Compound; Method; Remark; Energy change on swapping places with a surface atom [eV]
a single Zr adatom on Rh(110); DFT (PBEsol); the adatom is metastable, as it's lower once it enters or rearranges the surface; -0.320
one adsorbed Ir atom on an Au(100) substrate; r2SCAN+rVV10; "the adatom is metastable, as it's lower once it enters or rearranges the surface; functionals disagree on its spin"; -0.763